r²SCAN gives In on amorphous HfSiO4 (remark: a learned potential made the glass) a work function of the metal surface exposed by separating the interface of 3.933 eV and a rigid work of separation of 0.204 J/m².

r2SCAN+rVV10 gives NiGe(101)/SrZn2P2(0001) a minimum distance across the interface d_min of 2.37 angstrom and an interface dipole barrier of 0.58 eV.

r2SCAN+rVV10 gives P(010)/cubic LaAlO3(110) an ideal work of separation (W_sep) of 0.41 J/m², a minimum distance across the interface d_min of 2.77 angstrom and an interface dipole barrier of -0.02 eV.

r²SCAN predicts that the BP(001)–HfMo2 interface has an interfacial energy of 1.15 J/m².

r2SCAN+rVV10 gives PtCoO2(0001)/Co3O4(111) (remark: this method failed a lab check: work of separation) an ideal work of separation (W_sep) of 3.55 J/m².

r2SCAN+rVV10 predicts that HfB2(0001)/CaCd2Sb2(0001) has a minimum distance across the interface d_min of 2.89 angstrom and an interface dipole barrier of 0.97 eV.

r2SCAN+rVV10 with HSE06 band edges predicts that Sb2S3(101) covered by cubic LaAlO3(110) has a valence band offset Ev(LaAlO3) − Ev(Sb2S3) of -1.66 eV and a conduction band offset Ec(LaAlO3) − Ec(Sb2S3) of 1.42 eV.

HSE06 with spin–orbit coupling predicts that Al0.8125Ga0.1875P/Al0.3125Ga0.6875As0.0625P0.9375 on GaP(001) has a conduction band offset Ec(Al0.3125Ga0.6875As0.0625P0.9375) − Ec(Al0.8125Ga0.1875P) of 0.302 eV, a valence band offset Ev(Al0.8125Ga0.1875P) − Ev(Al0.3125Ga0.6875As0.0625P0.9375) of -0.360 eV, a computed band gap Eg of Al0.8125Ga0.1875P of 2.208 eV and a computed band gap Eg of Al0.3125Ga0.6875As0.0625P0.9375 of 2.150 eV.

r2SCAN+rVV10 predicts that AlInAs2(100) [zincblende (110)]/cubic ZrO2(110) has an ideal work of separation (W_sep) of 1.21 J/m², a minimum distance across the interface d_min of 1.72 angstrom and an interface dipole barrier of 2.46 eV.

r2SCAN+rVV10 with HSE06 band edges gives LuMg(100)/In2S3(001) (remark: this method failed a lab check: a barrier's change between two metals on one substrate) an Ec − EF at the interface of 0.42 eV and an EF − Ev at the interface of 1.52 eV.

r2SCAN+rVV10 gives TaO2(100)/SrAg5(0001) an ideal work of separation (W_sep) of 0.99 J/m², a minimum distance across the interface d_min of 2.44 angstrom and an interfacial contact potential of 0.66 eV.

r²SCAN predicts that crystalline Mo3YC4 on top of ZrO2 (remark: a learned potential made the glass) has a work function of the metal surface exposed by separating the interface of 3.912 eV and a rigid work of separation of 3.692 J/m².